Computed values

HSE06 hybrid DFT predicts that silver atom replacing molybdenum in a free-standing 2H-MoTe2 monolayer (remark: such sites, shapes and spins missed their lab check) has a d_min(Ag–Te) in charge state -2 of 2.76 Å and a Bader net charge on silver in charge state -2 of 0.09 e.
HSE06 hybrid DFT gives Sb-site Ag in rhombohedral Sb2Te3 (#166) a nearest-neighbour distance dNN of Ag (neighbour: Te), charge -2 of 2.85 Å and an off-center distance of the Ag dopant, charge state -2 of 0.34 Å.